Sc6WO12 (R-3) by r2SCAN meta-GGA -> elongation of the equilibrium morphology 1, equilibrium crystal shape (ECS) flatness 1.26, area fraction of the dominant facet family in the Wulff shape 52 %, area-weighted mean surface energy from the Wulff construction 1.093 J m⁻², ΔEf (5 nm particle) -3.454 eV per atom, sphericity of the Wulff shape 0.87
Zr₄₈Ge₁₆C (No. 3), nonmagnetic calculation by r2SCAN meta-GGA -> ρ 6.78 g/cm3, cohesive energy 5.87 eV per atom, density of states at the Fermi level 0.902 per eV per atom
orthorhombic LiInSe₂ by HSE06 hybrid DFT -> formation energy from the elements -1.0 eV per atom
alpha-Cs₃Sb₂Cl₉ (No. 164) by r2SCAN+rVV10 -> magnetic moment per atom 0.0 μ_B/atom
AlAs₃O₆ (No. 9) by r2SCAN+rVV10 -> incompressibility 26 GPa
1T-MnSe2 (P-3m1) by r2SCAN meta-GGA (remark: the magnetic order is undecided) -> maximum magnetic moment on an individual atom 3.31 μ_B, spontaneous magnetization 0.53 T, absolute spin polarisation at the Fermi level 98 %, energy change from FM to the most stable non-FM ordering 4 meV per magnetic atom; vs expt.: MnSe2 (P-3m1): saturation moment per atom = 1.3 μB (monolayer, film, approximate, MBE-grown on GaSe-seeded GaAs); MnSe2 (pyrite, Pa-3): ordered moment = 5 μB (for Mn)
inverse spinel Zn₂SnO₄ (No. 74) by r2SCAN+rVV10 -> formation energy from the elements -1.8 eV per atom
Co₈RhGe₈Te₇ (No. 1) by r2SCAN meta-GGA -> formation energy from the elements 0.0 eV per atom
Hg₂CdZnS₄ (No. 121) by r2SCAN+rVV10 -> magnetic moment per atom 0.0 μ_B/atom
TbLu (No. 187) by r2SCAN meta-GGA -> atomic volume 31 Å³/atom
Hf₂Al₄C₅ (No. 166) by r2SCAN meta-GGA -> ρ 6.73 g/cm3, E_hull (compound itself excluded from the hull) 19 meV per atom, cohesive energy 6.47 eV per atom, density of states at the Fermi level 0.16 per eV per atom
TiSnO₄ (No. 65) by r2SCAN+U (on a learned potential's structures, which DFT didn't relax again where its forces were small, with any size correction from that potential's own relaxations) (remark: here with no correction for the supercell's size) -> migration energy for vacancy-mediated O diffusion along the most favorable pathway 1.65 eV
TlTmTe₂ (No. 166) by r2SCAN+rVV10 -> formation energy from the elements -1.2 eV per atom
SrLaScO4 (Cmc21) by PBEsol, at the ground state's structure -> Ce(III) 5d level depth below EC (est.) 0.07 eV
Ag₄Zn₃ (No. 139) by r2SCAN+rVV10 -> atomic volume 16 Å³/atom
FePd4 (I4/m) by r2SCAN+rVV10 -> magnetic moment per atom 0.9 μ_B/atom
CaRh₂Sn (No. 225) by r2SCAN meta-GGA -> formation energy from the elements -0.6 eV per atom
Zr₅Pb₃B (No. 193) by r2SCAN meta-GGA -> magnetic moment per atom 0.0 μ_B/atom
Zr₈C₃N₂ (No. 12), (110) surface by r2SCAN+rVV10 -> γ_surf 2.4 J m⁻²
Sr₃As₄ (No. 43) by HSE06 hybrid DFT -> computed VBM–CBM gap 1.1 eV
BaMg₄Si₃ (No. 123), (102) surface by r2SCAN meta-GGA -> γ_surf 0.8 J m⁻²
NiIrO₄ (No. 65), face: (3 1 1) by a learned potential, on slabs that it relaxed and DFT didn't -> weighted surface energy ⟨γ⟩ from the Wulff construction (slabs optimised with an ML potential, not with DFT) 1.333 J m⁻², fractional contribution of the dominant facet family to the Wulff surface area, using MLFF-relaxed rather than DFT-relaxed slabs 40 %, flatness of the Wulff polyhedron based on surface slabs relaxed only with a machine-learned force field 1.5, elongation of the equilibrium crystal shape from slabs relaxed with a machine-learned potential rather than DFT 1.1, equilibrium morphology sphericity (slabs optimised by ML potential, not by DFT) 0.88, A({311})/A_total in the Wulff construction (slabs relaxed by MLIP only, not DFT) 23 %
hollandite-type AgMn₄O₈ by HSE06 hybrid DFT (remark: the magnetic order is undecided) -> maximum magnetic moment on an individual atom 2.88 μ_B, spontaneous magnetization 1.10 T, energy change from FM to the most stable non-FM ordering 30 meV per magnetic atom
Fe7Co (Im-3m), (110) surface by RPBE -> O adsorption energy (RPBE) -0.67 eV, C adsorption energy (RPBE) 1.26 eV, DFT-RPBE ΔΔE_ads(C − O) 1.93 eV